Comparing methods with experiment: density

### XeF4 (P21/c)
| source | value | notes |
|---|---|---|
| lab | 4.1 g/cm³ | monoclinic, X-ray diffraction |
| lab | 4.04 g/cm³ | solid, 298 K |
| lab | 4 g/cm³ | solid |
| lab | 4070 kg/m³, or 4.07 g/cm³ | solid |
| r2SCAN+rVV10 | 4.4 g/cm³ | calculated |
| r2SCAN+D4 | 4.23 g/cm³ | calculated |

### hcp Zn (P63/mmc)
| source | value | notes |
|---|---|---|
| lab | 7.133 g/cm³ | hexagonal, 293 K |
| lab | 7100 kg/m³, or 7.1 g/cm³ | hcp, 293 K |
| lab | 7.14 g/cm³ | hcp, 293 K |
| PBE+D3(BJ) | 7.618 g/cm³ | calculated |
| r2SCAN+rVV10 | 7.71 g/cm³ | calculated |
| r2SCAN meta-GGA | 7.57 g/cm³ | calculated |
| DFT (PBE) | 7.135 g/cm³ | calculated |
| DFT (PBEsol) | 7.676 g/cm³ | calculated |
| vdW-DF-cx | 7.59 g/cm³ | calculated |

### Ca3Si2O7 (Ima2)
| source | value | notes |
|---|---|---|
| lab | 2.992 g/cm³ | kilchoanite |
| lab | 2.99 g/cm³ | kilchoanite, orthorhombic, natural mineral |
| lab | 3.003 g/cm³ | kilchoanite, X-ray density |
| r2SCAN meta-GGA | 3 g/cm³ | calculated |

### PbO (Pbcm)
| source | value | notes |
|---|---|---|
| lab | 9.6 g/cm³ | β, orthorhombic (massicot) |
| lab | 9520 kg/m³, or 9.52 g/cm³ | massicot, β |
| HSE06 hybrid DFT | 8.52 g/cm³ | calculated |
| DFT (PBE) | 8.27 g/cm³ | calculated |